VI2 [Pnma] / r2SCAN meta-GGA / maximum atomic magnetic moment μ_max 2.69 Bohr magnetons / magnetisation μ_0M 0.36 T / energy of the lowest non-ferromagnetic order relative to the ferromagnetic state 3 meV per magnetic atom